{"formula": "RhBa2F8", "sg": "C2/m, no. 12", "xc": "DFT-r2SCAN", "m_e* along a [m_e]": 46}
{"formula": "ZnAgLa3", "sg": "Cmcm, no. 63", "xc": "DFT-r2SCAN", "g(E_F) [per eV per atom]": 0.93}